DFT results

## TlLa2NaSe4 [P2/m]
r²SCAN results
formation energy per atom: -1.84 eV per atom

## Ni3Ir3GeSi5 [Pmm2]
PBEsol results
formation energy per atom: -0.49 eV per atom

## ScHf5C6 [C2/m]
optB88-vdW results
remark: doubtful: it includes the strain energy of another functional's geometry
formation energy per atom: -1.06 eV per atom

## W3CoNiAl3 [P-62c]
PBEsol results
formation energy per atom: 0.03 eV per atom

## TiGe2 [P6222]
PBEsol results
formation energy per atom: -0.51 eV per atom

## TiPt2S5Se [P3m1]
optB88-vdW results
remark: doubtful: it includes the strain energy of another functional's geometry
formation energy per atom: -0.84 eV per atom

## Al6B2N2AsP5 [P1]
HSE06 results
remark: doubtful: it includes the strain energy of another functional's geometry
formation energy per atom: -0.48 eV per atom

## Bi8Mg4Eu3Sr [Amm2]
PBEsol results
formation energy per atom: -0.63 eV per atom

## PtHf3S8 [P2/m]
r2SCAN+D3(BJ) results
formation energy per atom: -1.51 eV per atom

## Sr2TeH2 [I4/mmm]
r2SCAN+D3(BJ)-ATM+SOC results
remark: doubtful: it includes the strain energy of another functional's geometry
formation energy per atom: -1.23 eV per atom

## AlRu3Ta2 [P4/mmm]
r2SCAN+SOC results
remark: doubtful: it includes the strain energy of another functional's geometry
formation energy per atom: -0.61 eV per atom

## InSnSb [P63mc]
HSE06 results
remark: doubtful: it includes the strain energy of another functional's geometry
formation energy per atom: 0.02 eV per atom

## PbSr2Ge2 [Cmmm]
HSE06 results
remark: doubtful: it includes the strain energy of another functional's geometry
formation energy per atom: -0.55 eV per atom

## CuIrSr2O6 [I4/m]
LDA results
remark: not the ground state; doubtful: it includes the strain energy of another functional's geometry
formation energy per atom: -2.04 eV per atom

## Sn2GaPtBa [I4mm]
r²SCAN results
formation energy per atom: -0.75 eV per atom

## Sb16TeSe5 [P2/m]
r2SCAN+rVV10 results
formation energy per atom: -0.09 eV per atom

## BaAs3 [P2_1/c]
r²SCAN results
formation energy per atom: -0.77 eV per atom

## PtIBrCl [C2]
PET-OMat-S+D3(BJ) (machine-learned potential) results
formation energy per atom: -0.52 eV per atom

## Hf3O [P6_322]
MACE-MPA-0 (machine-learned potential) results
formation energy per atom: -1.45 eV per atom

## Rh2O3(II)-type Ga2O3
r2SCAN+D3(BJ)-ATM results
formation energy per atom: -2.05 eV per atom
experiment: Ga2O3 (C2/m): formation enthalpy = -256 kcal/mol

## Ag2Cu6Rh [Imm2]
PBEsol results
formation energy per atom: 0.10 eV per atom

## LuCl2Br [C2/m]
LDA results
formation energy per atom: -2.34 eV per atom

## Ti3Se [I-4]
HSE06 results
remark: doubtful: it includes the strain energy of another functional's geometry
formation energy per atom: -0.72 eV per atom

## IrK2O4 [C2/m]
LDA results
remark: doubtful: it includes the strain energy of another functional's geometry
formation energy per atom: -1.53 eV per atom

## WNbO5 [C2/c]
r²SCAN results
formation energy per atom: -2.47 eV per atom

## TiZr4Hf3N8 [P3m1]
r2SCAN+SOC results
formation energy per atom: -1.85 eV per atom

## Ir3Sc2Y [P4/mmm]
LDA results
remark: doubtful: it includes the strain energy of another functional's geometry
formation energy per atom: -0.94 eV per atom

## MgY2Au [P4/mmm]
mBEEF results
remark: doubtful: it includes the strain energy of another functional's geometry
formation energy per atom: -0.60 eV per atom

## CuCo2Sc4 [R-3m]
r2SCAN+rVV10 results
formation energy per atom: -0.17 eV per atom

## InAu3CuSb [R3m]
r²SCAN results
formation energy per atom: 0.03 eV per atom

## CdZn3SeS2Te [Imm2]
PET-OMat-S (machine-learned potential) results
formation energy per atom: -0.63 eV per atom

## Ca3Bi2Sb [P63/mcm]
SCAN+rVV10 results
remark: doubtful: it includes the strain energy of another functional's geometry
formation energy per atom: -0.91 eV per atom